Computed values

EAM (force field) gives Mg2Cu intermetallic (space group Fddd) (+1% uniaxial strain along [010]) (remark: doubtful: it relaxed to a cell whose proportions differ from the given one's by over 8%) a strain energy Es of 0.289 meV/atom and a σ (uniaxial, tension positive) of 0.470 GPa. MACE-MPA-0 (machine-learned potential) gives β-LiAl (space group Fd-3m) (+2% biaxial strain in the (111) plane, other dimensions held) a strain energy Es of 5.122 meV/atom and an average in-plane stress (tensile positive) of 2.468 GPa. GGA-PBEsol predicts that ordered Sb2Se0.75Te0.25 (space group P3m1) (-3.6% biaxial strain in the (0001) plane, other dimensions held) has a strain energy Es of 28.34 meV/atom and an average in-plane stress (tensile positive) of -4.857 GPa. GGA-PBEsol predicts that ordered Sc0.8Al0.2N (space group R-3m) (+2.4% uniaxial strain along [0001]) has a strain energy Es of 7.984 meV/atom and a σ (uniaxial, tension positive) of 10.30 GPa.